Calculated properties

| Crystal | Space group | System | Functional | Remark | Result |
|---|---|---|---|---|---|
| SiH3SiH2SiH2(ads) on CoSi2(111) with Si termination | - | - | optB88-vdW//rev-vdW-DF2 | the same calculation in rev-vdW-DF2 missed its lab check; a pose with a barely broken bond is lower; some starts fell apart, so it may be short-lived | formation energy (against SiH4(g) and H2(g)) -0.97 eV |
| SiOCH, modeled as methylated amorphous SiO2 with 2.8 Si-CH3 and 1.4 OH per nm² | - | reaction O-H* + Ru(acac)2(CO)2 → O-Ru(acac)(CO)2* + Hacac (Ru(acac)2(CO)2 = bis(acetylacetonato)dicarbonylruthenium) at a full inhibitor layer of (dimethylamino)trimethylsilane (bound by SiMe3(NMe2) + H* → SiC3H9* + C2H7N; 0.7 per nm²), 1.45 nm² cell | optB88-vdW//r2SCAN+rVV10 | not checked against measurements; one patch of a glass that a learned potential made; the slab may have a lower form | reaction energy (from the separated reactants to the adsorbed products) -0.03 eV; reaction energy (from the separated reactants to the separated products) 1.44 eV |
| diamond cubic Si | Fd-3m | Au on Si's site next to interstitial F, charge +1, spin 1/2, about Cs symmetry, nucleus: Si with 4 Si at 2.34 to 2.35 Å, 3.72 Å from the atom with the most spin | DD-PBE0 on HSE06 geometries | the isotropic part lacks core polarization | isotropic ²⁹Si hyperfine coupling a -36.3 MHz; axial ²⁹Si hyperfine coupling b (A∥ = a + 2b) -6.77 MHz |
| InAs (F-43m) with Sc on 6.25% of the In sites (1.1×10²¹ cm⁻³) | - | periodic array of neutral dopants, at the undoped r2SCAN+rVV10 lattice, no spin-orbit coupling | LAK on r2SCAN geometries | the same calculation in HSE06 missed its lab check | theoretical change in the band gap on doping (between the host-like band edges) 0.333 eV |